DFT results

According to HSE06, CuRuTaO6 in P4_2nm, No. 102 has a calculated band gap of 1.40 eV.